Simulation summary

| compound | symmetry | case | method | remark | result |
|---|---|---|---|---|---|
| gas-phase oxidative addition Ru(tmm)(CO)2 + HI → RuH(tmm)I(CO)2 | - | tmm: trimethylenemethane | PW6B95-D3(BJ)//ωB97X-D3(BJ) | the same calculation in ωB97M-V missed its lab check on activation energies; the saddle lies below the product | enthalpy barrier at 298 K with respect to the free reactants on the singlet potential energy surface -52.7 kJ/mol |
| the reaction SiHF* → SiH* + F* on Mo(321) | - | - | harmonic transition-state theory on optB88-vdW//rev-vdW-DF2 | the same calculation in rev-vdW-DF2 missed its lab check on barriers | log10 of the forward rate constant in s⁻¹ at 200 °C 8.2; log10 of the forward rate constant in s⁻¹ at 300 °C 8.9; log10 of the forward rate constant in s⁻¹ at 400 °C 9.4; log10 of the reverse rate constant in s⁻¹ at 300 °C, per site at unit coverages 4.4 |
| 50 cat.% Zr-doped HfO2 in the antipolar o-phase (Pbca) with the dopant atoms progressively filling adjoining cation layers perpendicular to the b direction of the ferroelectric cell | - | stress-free, Hf16Zr16O64 cell | HSE06 on r2SCAN+rVV10 geometries | - | calculated band gap Eg (counting any defect levels) 5.70 eV |
| first reaction intermediate formed when the HF2⁻ ion cleaves the Ge-Si bond of Ge(SiH3)(OH)2-SiH3 (a model cluster for SiGe) in aqueous solution | - | 3 further explicit waters, etchant at 1 mol/L, associative path; at this point: adduct | ωB97M-V/SMD//B3LYP-D4 | - | Wiberg index of the scissile Ge–Si bond to the leaving group 0.94; intrinsic atomic orbital (IAO) charge on the Ge center 0.86 e; IAO charge q(Si) of the leaving atom 0.43 e; Wiberg index of the Ge–F bond just formed 0.23 |
| gaseous AlF3(SMe2) | - | name: (dimethyl sulfide)trifluoroaluminium | binary-encounter-Bethe (BEB) theory on Hartree-Fock orbitals with an ωB97M-V threshold | not checked against measurements | total electron-impact ionization cross section Q_ion(100 eV) 12.8 Å²; total electron-impact ionization cross section Q_ion(200 eV) 10.9 Å²; total electron-impact ionization cross section Q_ion(500 eV) 6.76 Å²; total electron-impact ionization cross section Q_ion(1000 eV) 4.20 Å² |
| surface reaction N2H4* + Cl* ⟶ NH2NH* + HCl* on the Cu(111) slab | - | - | rev-vdW-DF2 | not checked against measurements | ΔE of reaction with adsorbates at infinite separation 1.19 eV |
| wurtzite AlN(0001) film sandwiched between two W(110) electrodes under short-circuit boundary conditions | - | 12 cation planes thick, bcc W strained to fit the film, abrupt single-domain model | r2SCAN+rVV10 | not checked against measurements | out-of-plane zero-field polarization of the structure at the film center, relative to the layered hexagonal phase 136.6 μC cm⁻²; displacement field D in the middle of the film 138.0 μC cm⁻²; out-of-plane strain εzz in the middle of the film (vs. bulk at the same in-plane lattice constants) 0.1 %; mean out-of-plane polar cation–anion displacement δz in the bulk crystal 0.59 angstrom |
| GaN (wurtzite), Gd content 8.33% of cation sites | - | (0001) film at 0% biaxial strain, one quasi-random Ga44Gd4N48 cell | DFT-PBEsol | not checked against measurements | a 3.239 angstrom; lattice constant c 5.228 angstrom |
| substitutional Zr at the Co site 0.7 Å below the Si-terminated CoSi2(111) surface | - | - | RPBE on rescaled rev-vdW-DF2 geometries | the same calculation in rev-vdW-DF2 missed its lab check on pure metals; the thin clean slab is slightly more stable with its upper planes slid; reference state: a host atom moved far off its site | impurity segregation energy, E(this site) − E(same site type 3.8 Å deep) -0.96 eV |
| bare Pt(111) | - | reaction MoCl5 → MoCl4* + Cl* at a full inhibitor layer of aniline (bound by aniline → aniline*; 1.8 per nm²), less one molecule per cell,, 1.67 nm² cell, gas at 10 Pa | transition-state theory on rev-vdW-DF2//r2SCAN+rVV10 | not checked against measurements; with estimated vibrations | Arrhenius activation energy Ea with the adsorbed state as initial state, T = 400 °C 0.14 eV; log10 of the surface reaction rate constant relative to the adsorbed state, k in s⁻¹, T = 400 °C 12.2; log10 of forward reaction events per site per second at 400 °C, disregarding the reverse reaction 4.1 |
| gas-phase ligand exchange Hf(N(CH3)2)4 + BH3 → HfH(N(CH3)2)3 + BH2N(CH3)2 | - | - | ωB97M-V//ωB97X-D3(BJ) | - | κ_Eckart (highest TS, 100 °C) 1; κ_Eckart (highest TS, 200 °C) 1; κ_Eckart (highest TS, 300 °C) 1; κ_Eckart (highest TS, 400 °C) 1 |
| disilicon dinitride oxide | Cmc21 | As at an interstitial site | r2SCAN with HSE06 band edges | a lower state may be missing; a further charge may be stable | q_max (stable charge states) 3 e; lowest stable defect charge state -3 e |
| freestanding (001)-oriented tetragonal HfO2 (P42/nmc) thin film with a thickness of 6 cation layers | - | indexed on a 3.6 × 3.6 × 5.2 Å cell, with 2 HCl taken up on each face per 25 Å² cell | HSE06 on r2SCAN+rVV10 geometries | this method missed its lab check; sensitive to the arrangement of H; the k-mesh can miss a band edge | bulk-referenced ionization potential (average of the two surfaces) 9.96 eV |
| scission of surface-bound Si(CH3)2 into surface-bound SiCH3 and CH3 on Ir(111) | - | - | RPBE//rev-vdW-DF2 | - | forward barrier Ea,fwd, referenced to the adsorbed reactant 0.33 eV |
| amorphous phase of InGaZnO4 (3 K/ps quench) | - | Ga atom (neighbours O at 1.88, 1.90, 1.92, 2.06 and 2.19 Å; nearest metal In at 2.95 Å; 3.43 Å from the defect) at an O vacancy (charge +2; the missing O was bonded to 2 In and 2 Ga; nearest metals Ga at 2.0 Å, Ga at 2.3 Å, In at 2.5 Å, In at 2.5 Å and Ga at 3.0 Å) | LAK on r2SCAN geometries | such values missed their lab check; a learned potential made the glass; the sign means little, as η is near 1 | nuclear quadrupole coupling constant C_Q of ⁷¹Ga 26.6 MHz; electric field gradient asymmetry parameter 0.91 |
| palladium | Fm-3m | C at an interstitial site, most stable site, C next to 6 Pd, C taken from diamond | r2SCAN+rVV10 on rescaled r2SCAN geometries | the same calculation in r2SCAN missed its lab check on heats of solution; run without spin, though r2SCAN would give the crystal moments | E_sol (no ZPE) 0.42 eV |
| zirconium diboride | P6/mmm | diffusion of interstitial Mo | optB86b-vdW on r2SCAN geometries | not checked against measurements; may not be converged with the cell's size | dissolution energy of Mo at the rate-limiting saddle point (reference: bulk molybdenum) 13.59 eV |
| sapphire (alumina) | - | Os substituting for Al, net spin 3 μB at charge +2 and 2 μB at charge +1 | DFT (r2SCAN) | - | mass-weighted displacement ΔQ between charge states +2 and +1 0.94 amu^½ Å; maximum ionic displacement between the +2 and +1 charge states 0.08 angstrom |
| amorphous phase of In-Ga-Zn-O with 3:1:1 cation stoichiometry | - | In atom (neighbours O at 2.06, 2.13, 2.14, 2.16 and 2.31 Å; nearest metal Zn at 3.05 Å; 4.32 Å from the defect) at an O vacancy (charge +1; the missing O was bonded to 2 In and 2 Zn; nearest metals Zn at 1.7 Å, In at 2.1 Å, Zn at 2.3 Å, In at 2.4 Å and In at 3.8 Å) | HSE06 on r2SCAN geometries | not checked against measurements; a learned potential made the glass; it may ionize in a larger cell; this method's Ga and In couplings were 30 to 70% too small in two measured radicals; the isotropic part lacks core polarization; this form is never the stable one in HSE06 | a_iso(¹¹⁵In) 91.0 MHz; principal hyperfine parameter Aii of ¹¹⁵In (smallest in magnitude) 88.0 MHz; ¹¹⁵In hyperfine coupling tensor principal component (intermediate in magnitude) 89.0 MHz; largest-magnitude principal value of the ¹¹⁵In hyperfine tensor 96.0 MHz |
| dipolar dissociation (DD) channel e⁻ + VOF → F⁻ + [VO]⁺ + e⁻ (gas phase) | - | - | ωB97M-V//ωB97X-D3(BJ) | not checked against measurements | thermochemical reaction threshold ΔE(0 K) 9.65 eV |
| gaseous Sc(OH) | - | name: hydroxoscandium | ωB97X-D3(BJ) | - | harmonic vibrational frequency of mode 1 of 4 (ascending order) 283 cm^-1; harmonic vibrational frequency of mode 2 of 4 (ascending order) 298 cm^-1; harmonic vibrational frequency of mode 3 of 4 (ascending order) 745 cm^-1; harmonic vibrational frequency of mode 4 of 4 (ascending order) 4002 cm^-1 |
| amorphous phase of In-Ga-Zn-O with 10:1:1 cation stoichiometry | - | In atom (bonded to 6 O; 3.60 Å from the defect) at an O vacancy holding one H (charge +1; as H on metal; the missing O was bonded to 3 In; nearest metals In at 1.9 Å, In at 2.2 Å, In at 2.8 Å, In at 3.3 Å and In at 3.6 Å) | DFT (r2SCAN) | such values missed their lab check, which had only other elements; a learned potential made the glass | ¹¹⁵In quadrupole coupling C_Q (eQV_zz/h) 208 MHz; electric field gradient asymmetry parameter 0.82 |
| isolated Ta adatom on the bare RuO2(110) surface | - | including any reaction with the surface | DFT-PBEsol | the same calculation in r2SCAN+rVV10 missed its lab check; it reacts with the surface, and a lower structure may well be missing; the slab's magnetism may be an artefact | single-atom adsorption strength relative to the gas-phase atom (higher = more strongly bound) 11.95 eV |
| gaseous RhCl2(NH2) | - | name: amidodichlororhodium | B2GP-PLYP-D3(BJ)//ωB97X-D3(BJ) | not checked against measurements; a ground state's spin is unsure; spin-contaminated; an electronic state is unsure | vertical ionization potential 9.53 eV |